First-principles data

Nb2NaKO6 (Pmm2) by DFT (PBEsol) (remark: doubtful) => harmonic mean of the directional hole effective masses 1.579 mₑ